Calculated properties

When V2AuCu (space group P4/mmm, No. 123) is calculated with GGA-PBEsol, the volume per atom is 13.5 Å³/atom.
We ran MACE-MPA-0 (machine-learned potential) on MgZn5S2Se2Te2 (space group C2, No. 5) and found that its volume per atom is 25.0 Å³/atom.
We ran SevenNet-l3i5 (machine-learned potential) on Pb2Ti3O8 (space group C2/m, No. 12) (+1.5% biaxial strain in the (010) plane) and found that its volume per atom is 14.5 Å³/atom.
We ran GGA-PBEsol on luzonite Ga3AlAs4 (space group P-43m) and found that its volume per atom is 22.7 Å³/atom.
When ZrAg2In (space group F-43m, No. 216) is calculated with SCAN, the volume per atom is 19.3 Å³/atom.
We ran r²SCAN on Ca2SrBr6 (space group P-62m, No. 189) and found that its volume per atom is 28.5 Å³/atom.
When Rb2AuI (space group R-3m, No. 166) is calculated with GGA-PBEsol, the volume per atom is 44.7 Å³/atom.
When Zr3ScAg4Ga4 (space group C2/m, No. 12) is calculated with GGA-PBEsol, the volume per atom is 17.8 Å³/atom.